First-principles data

* single Rh adatom at an A-type step on Rh(111) with Ta in every other edge site: transition-state theory on r²SCAN+rVV10 with PBEsol's prefactor (remark: this method missed its lab check on barriers; the slab's magnetism may be an artefact; the added element's arrangement is assumed) rate constant k(25 °C) per path for descent of the step by hopping 200 s⁻¹, rate constant k(100 °C) per path for descent of the step by hopping 21000 s⁻¹, rate constant k(250 °C) per path for descent of the step by hopping 4.4e+06 s⁻¹, rate constant k(400 °C) per path for descent of the step by hopping 8.4e+07 s⁻¹
* single Rh adatom at a square-microfacet (A-type) step on the Cu(111) surface: transition-state theory on r²SCAN+rVV10 (remark: this method missed its lab check on barriers; the adatom is metastable, as it's lower once it enters or rearranges the surface) rate constant k(25 °C) per path for descent of the step by hopping 0.00068 s⁻¹, rate constant k(100 °C) per path for descent of the step by hopping 0.93 s⁻¹, rate constant k(250 °C) per path for descent of the step by hopping 3500 s⁻¹, rate constant k(400 °C) per path for descent of the step by hopping 330000 s⁻¹